Task: estimate the rev-vdW-DF2 result for the decomposition of adsorbed SiCl2OCH(CH2N(CH3)2)(CH3) to adsorbed dmap and SiCl2 on silicon-terminated NiSi2(111) (dmap: 1-dimethylamino-2-propoxide).
Answer: O-Si distance in the transition state (breaking bond) 2.23 Å, magnitude of the transition state's imaginary frequency (rigid slab) 38 cm-1, net Bader charge on the adsorbate in the transition state -0.67 e and zero-point correction to the forward barrier -0.03 eV

Q: What does rev-vdW-DF2 give for the dissociation of SiI2OC(CH3)(CHC(CH3)(O))* into acac* and SiI2* on Si-terminated IrSi(011) (b < a < c setting) (acac: acetylacetonate)?
A: The O-Si distance in the transition state (breaking bond) is 2.17 Å, the magnitude of the transition state's imaginary frequency (rigid slab) is 140 cm-1, the net Bader charge on the adsorbate in the transition state is -0.12 e and the zero-point correction to the forward barrier is -0.03 eV.

Q: What does rev-vdW-DF2 give for the reaction SiO* → O* + Si* on Al-terminated γ-TiAl(110) (remark: the saddle has no imaginary mode on a rigid slab)?
A: The O-Si distance in the transition state (breaking bond) is 1.99 Å, the net Bader charge on the adsorbate in the transition state is -2.34 e and the zero-point correction to the forward barrier is -0.02 eV.

Task: estimate the rev-vdW-DF2 result for the conversion of the SiClOC(CH3)(CHC(CH3)(O)) adsorbate to acetylacetonate and SiCl adspecies at the Si-terminated (111) face of CoSi2 (acac: acetylacetonate).
Answer: O-Si distance in the transition state (breaking bond) 2.62 Å, magnitude of the transition state's imaginary frequency (rigid slab) 87 cm-1, net Bader charge on the adsorbate in the transition state -1.76 e and zero-point correction to the forward barrier -0.03 eV

Q: What does rev-vdW-DF2 give for the reaction SiHOCH(CH2N(CH3)2)(CH3)* → dmap* + SiH* on Cu(111) (dmap: 1-dimethylamino-2-propoxide)?
A: The O-Si distance in the transition state (breaking bond) is 2.65 Å, the magnitude of the transition state's imaginary frequency (rigid slab) is 60 cm-1, the net Bader charge on the adsorbate in the transition state is -0.24 e and the zero-point correction to the forward barrier is -0.04 eV.

Q: What does rev-vdW-DF2 give for SiI2OCH(CH3)2* → CH3CH(CH3)O* + SiI2* on the Si-terminated C49-TiSi2(021) surface (a < c < b)?
A: The O-Si distance in the transition state (breaking bond) is 2.29 Å, the magnitude of the transition state's imaginary frequency (rigid slab) is 137 cm-1, the net Bader charge on the adsorbate in the transition state is -0.92 e and the zero-point correction to the forward barrier is -0.05 eV.

Q: What does rev-vdW-DF2 give for the reaction SiH2OH* → SiH2* + OH* on Mo(110)?
A: The O-Si distance in the transition state (breaking bond) is 2.54 Å, the magnitude of the transition state's imaginary frequency (rigid slab) is 119 cm-1, the net Bader charge on the adsorbate in the transition state is -0.82 e and the zero-point correction to the forward barrier is -0.01 eV.

Task: estimate the rev-vdW-DF2 result for the reaction SiH3OCH(CH2N(CH3)2)(CH3)* → dmap* + SiH3* on Ni/Si-terminated NiSi(010) (axes b < a < c) (dmap: 1-dimethylamino-2-propoxide) (remark: the saddle has no imaginary mode on a rigid slab; the barrier may be too low, as DFT didn't follow the whole path; it probably has a faster way to split).
Answer: O-Si distance in the transition state (breaking bond) 2.20 Å, net Bader charge on the adsorbate in the transition state -0.65 e and zero-point correction to the forward barrier 0.03 eV

Task: estimate the rev-vdW-DF2 result for SiI2OH* dissociation to SiI2* + OH* on Si-terminated MoSi2(112) (tetragonal phase) (remark: the saddle is mainly another motion than the bond's breaking).
Answer: O-Si distance in the transition state (breaking bond) 1.84 Å, magnitude of the transition state's imaginary frequency (rigid slab) 39 cm-1, net Bader charge on the adsorbate in the transition state -0.58 e and zero-point correction to the forward barrier 0.00 eV

Task: estimate the rev-vdW-DF2 result for the reaction SiOCH3* → CH3O* + Si* on Si-terminated HfSi(210) (axes b < c < a).
Answer: O-Si distance in the transition state (breaking bond) 2.55 Å, magnitude of the transition state's imaginary frequency (rigid slab) 118 cm-1, net Bader charge on the adsorbate in the transition state -0.66 e and zero-point correction to the forward barrier -0.03 eV

Task: estimate the rev-vdW-DF2 result for SiCl2OC(CH3)(CHC(CH3)(O))(a) fragmentation to acac(a) + SiCl2(a) on (011)-oriented, Si-terminated RhSi (MnP type, axes chosen so that b < a < c) (acac: acetylacetonate) (remark: the saddle has no imaginary mode on a rigid slab).
Answer: O-Si distance in the transition state (breaking bond) 1.85 Å, net Bader charge on the adsorbate in the transition state -0.63 e and zero-point correction to the forward barrier -0.05 eV

Task: estimate the rev-vdW-DF2 result for the reaction SiOC(CH3)(CHC(CH3)(O))* → acac* + Si* on Ru/Si-terminated CsCl-type RuSi(110) (acac: acetylacetonate).
Answer: O-Si distance in the transition state (breaking bond) 2.32 Å, magnitude of the transition state's imaginary frequency (rigid slab) 41 cm-1, net Bader charge on the adsorbate in the transition state -0.59 e and zero-point correction to the forward barrier -0.06 eV

Task: estimate the rev-vdW-DF2 result for the surface step SiO(ads) → O(ads) + Si(ads) on Mo3Si(110) with Si termination.
Answer: O-Si distance in the transition state (breaking bond) 2.29 Å, magnitude of the transition state's imaginary frequency (rigid slab) 148 cm-1, net Bader charge on the adsorbate in the transition state -1.31 e and zero-point correction to the forward barrier -0.03 eV

Q: What does rev-vdW-DF2 give for the reaction cyclo[C(CF3)CHC(CF3)OSiHO]* → SiHOC(CF3)(CHC(CF3)(O))* on Ir(211)?
A: The O-Si distance in the transition state (breaking bond) is 2.21 Å, the magnitude of the transition state's imaginary frequency (rigid slab) is 74 cm-1, the net Bader charge on the adsorbate in the transition state is 0.13 e and the zero-point correction to the forward barrier is -0.03 eV.

Task: estimate the rev-vdW-DF2 result for SiO* dissociation to O* and Si* on the Al-terminated θ-CuAl2(001) surface.
Answer: O-Si distance in the transition state (breaking bond) 2.40 Å, magnitude of the transition state's imaginary frequency (rigid slab) 286 cm-1, net Bader charge on the adsorbate in the transition state -2.34 e and zero-point correction to the forward barrier -0.02 eV